crystal  symmetry  system  method  remark  result
ordered Hf0.5Zr0.5O2  Pc, #7  nitrogen–strontium complex (N_O–Sr_Hf), polar orthorhombic phase, Hf and Zr in alternate (001) planes, charge 0, spin 1/2, on the O site with 2 Hf and 1 Zr at a mean 2.11 Å, about C1 symmetry, nucleus: Zr with 6 O at 1.99 to 2.26 Å and 1 N at 2.19 Å, 2.19 Å from the atom with the most spin  DD-PBE0 on HSE06 geometries  the isotropic part lacks core polarization  anisotropic component (A∥ − A_iso)/2 of the ⁹¹Zr hyperfine tensor 0.55 MHz
wurtzite ZnO  -  manganese incorporated on the zinc sublattice, q = +1, S = 4/2, without phonon–carrier scattering, n_def = 1×10²⁰ cm⁻³  r2SCAN + T-matrix and Boltzmann transport  this method missed its lab check on dopants that give free carriers; the defect's scattering is probably a little low; leaves out scattering by the defect's spin or reorientation  κ_L (⊥ c, 300 K) 35.7 W/(m K); κ_ph(300 K) along c 37.6 W/(m K)
amorphous In-Ga-Zn-O (In:Ga:Zn = 5:1:3)  -  O atom (bonded to 3 In and 1 Zn; 2.68 Å from the defect) at an O vacancy holding one H (charge -1; as H on metal; the missing O was bonded to 2 In, 1 Ga and 1 Zn; nearest metals Ga at 1.8 Å, In at 2.1 Å, In at 2.2 Å, Zn at 2.2 Å and In at 3.5 Å)  r²SCAN  not checked against measurements; a learned potential made the glass; it may ionize in a larger cell; metals trap two of the electrons, and in HSE06 such forms are almost never as stable as charge +1; without the cell's charged background, about 0.2 eV higher per unit of positive charge; with the core hole its sign may differ  initial-state oxygen 1s core-electron binding energy minus its mean value in the film without defects -0.29 eV; change in the atom's initial-state O 1s binding energy on introducing the defect -0.14 eV
interstitial H at the coincidence interface of Al3Sc(111) with N-terminated wurtzite AlN(000-1)  -  one solute atom per 1.16 nm², matched at 4:13 surface cells, rotated by 13.9°, AlN strained by 3.2% and 3.2%  RPBE  not checked against measurements; an idealized interface, with no sites tried inside the AlN  E_seg at the most stable site, relative to a bulk Al3Sc interstitial site (negative = bound) -0.95 eV
antipolar Pbca HfO2 (201) slab in vacuum (8 cation layers)  -  reference cell for hkl: 10.0 × 5.2 × 5.0 Å, adsorbate loading per face: 3 H2O per 74 Å²  one-shot HSE06 on r2SCAN+rVV10 orbitals and geometries  the same calculation in r2SCAN+rVV10 missed its lab check  specific surface energy (mean of both faces, relative to the crystal and free H2O at 0 K) 0.49 J/m2; [E(slab + n H2O) − E(bare slab) − n E(H2O)]/n -1.703 eV
tetragonal (P42/nmc) Hf0.5Zr0.5O2  -  clamped to the polar phase's (101) plane at +3% biaxial strain, in its own lowest orientation, one quasi-random Hf16Zr16O64 cell  HSE06 on r2SCAN+rVV10 geometries  the same calculation in r2SCAN+rVV10 missed its lab check; the tetragonal cell is distorted, and is tetragonal only on average  relative energy with respect to the ferroelectric Pca2_1 film 11.5 meV per formula unit
amorphous In-Ga-Zn-O (In:Ga:Zn = 2:1:2)  -  O atom (bonded to 2 In and 1 Ga; 3.02 Å from the defect) at an O vacancy holding one H (charge -1; as H on metal; the missing O was bonded to 1 In, 1 Ga and 1 Zn; nearest metals Ga at 1.8 Å, Zn at 1.9 Å, Zn at 2.5 Å, In at 2.7 Å and Ga at 3.6 Å)  LAK on r2SCAN geometries  such values missed their lab check; a learned potential made the glass; it may ionize in a larger cell; metals trap two of the electrons, and in HSE06 such forms are almost never as stable as charge +1  ¹⁷O C_Q 4.93 MHz
aqueous Si–Br bond breaking by H2O with HF as promoter in SiH(SiH3)2–Br (cluster model for Si following halogen-based etching)  -  3 additional explicit water molecules, 1 M etchant, associative mechanism  ωB97M-V/SMD//B3LYP-D4  this method missed its lab check; counts from a minimum that may not be reached; rough, as its top isn't a saddle  gas-phase electronic energy component of the Gibbs free energy of activation at 25 °C -44.5 kJ/mol; ΔΔG‡_solv (continuum model, 25 °C) 90.5 kJ/mol; zero-point correction to the Gibbs free energy barrier at 25 °C -6.3 kJ/mol; thermal enthalpy term in the activation free energy at 25 °C -0.6 kJ/mol; entropic barrier −TΔS‡ at 25 °C -1.0 kJ/mol
an extra Au atom in amorphous TaN  -  relaxed from the largest voids, mean over sites  RPBE on r2SCAN geometries  not checked against measurements; a learned potential made the glass; an estimate, as the glass settled further at some sites  E_sol (ref. bulk Au) 1.01 eV
antiferroelectric PbZrO3  -  interstitial carbon  HSE06  -  nearest-neighbour distance d_NN of C (neighbour: O), charge +4 1.27 angstrom; nearest-neighbour distance d_NN of C (neighbour: O), charge -2 1.45 angstrom
HCl* on Si-terminated RhSi(011) (MnP prototype, b < a < c) at a preadsorbed Cl coverage of 8.8 nm⁻²  -  1.58 nm² surface supercell  RPBE//rev-vdW-DF2  the same calculation in rev-vdW-DF2 missed its lab check on clean surfaces  E_ads (negative if bound) 0.65 eV
gaseous CoCl2(SMe2)  -  name: dichloro(dimethyl sulfide)cobalt  G0W0@ωB97X-D3(BJ)//ωB97X-D3(BJ)  not checked against measurements  ionisation energy of occupied level 7, counted from the highest, degenerate levels grouped 11.1 eV; ionisation energy of occupied level 8, counted from the highest, degenerate levels grouped 11.3 eV; ionisation energy of occupied level 9, counted from the highest, degenerate levels grouped 11.3 eV; ionisation energy of occupied level 10, counted from the highest, degenerate levels grouped 11.7 eV; ionisation energy of occupied level 11, counted from the highest, degenerate levels grouped 11.7 eV; ionisation energy of occupied level 12, counted from the highest, degenerate levels grouped 11.9 eV